Calculations on AlVO₄ [Cmcm, #63] with DD-RSH-CAM yield a computed excess of the least direct gap over the band gap by DD-RSH-CAM of 0.00 eV.
With DD-RSH-CAM, we obtain for chalcopyrite MgSiN₂ a computed excess of the least direct gap over the band gap by DD-RSH-CAM of 0.22 eV.
With DD-RSH-CAM with spin-orbit coupling, we obtain for AgMg₂GaSe₄ [I4̄2m, #121] a computed excess of the least direct gap over the band gap by DD-RSH-CAM of 0.00 eV.
With DD-RSH-CAM with spin-orbit coupling, we obtain for K₃Ta₃O₆(BO₃)₂ [P6̄2m, #189] a computed excess of the least direct gap over the band gap by DD-RSH-CAM of 0.26 eV.
With DD-RSH-CAM with spin-orbit coupling, we obtain for CdCN₂ [P6₃/mmc, #194] a computed excess of the least direct gap over the band gap by DD-RSH-CAM of 0.00 eV.
Calculations on Bi₂O₃ [C2/c, #15] with DD-RSH-CAM with spin-orbit coupling yield a computed excess of the least direct gap over the band gap by DD-RSH-CAM of 0.11 eV.
Calculations on Be2SeS [I-42d] with DD-RSH-CAM with spin-orbit coupling yield a computed excess of the least direct gap over the band gap by DD-RSH-CAM of 0.00 eV.
With DD-RSH-CAM with spin-orbit coupling, we obtain for CsBiSc₂O₆ [R3̄, #148] a computed excess of the least direct gap over the band gap by DD-RSH-CAM of 0.22 eV.
Calculations on zinc-blende AlN with DD-RSH-CAM yield a computed excess of the least direct gap over the band gap by DD-RSH-CAM of 0.86 eV.
Calculations on MgBe4TeSe4 [I-4] with DD-RSH-CAM with spin-orbit coupling yield a computed excess of the least direct gap over the band gap by DD-RSH-CAM of 0.43 eV.
With DD-RSH-CAM with spin-orbit coupling, we obtain for ZnO [F-43m] a computed excess of the least direct gap over the band gap by DD-RSH-CAM of 0.00 eV.
With DD-RSH-CAM with spin-orbit coupling, we obtain for InGeSiP [Cc, #9] a computed excess of the least direct gap over the band gap by DD-RSH-CAM of 0.00 eV.
With DD-RSH-CAM with spin-orbit coupling, we obtain for BeSiAsP [Pmm2] a computed excess of the least direct gap over the band gap by DD-RSH-CAM of 0.17 eV.
With DD-RSH-CAM with spin-orbit coupling, we obtain for RaTiO₃ [R3m, #160] a computed excess of the least direct gap over the band gap by DD-RSH-CAM of 0.14 eV.
With DD-RSH-CAM with spin-orbit coupling, we obtain for HfOSe [P213] a computed excess of the least direct gap over the band gap by DD-RSH-CAM of 0.75 eV.
With DD-RSH-CAM with spin-orbit coupling, we obtain for AgAlTeSe [I2₁2₁2₁, #24] a computed excess of the least direct gap over the band gap by DD-RSH-CAM of 0.00 eV.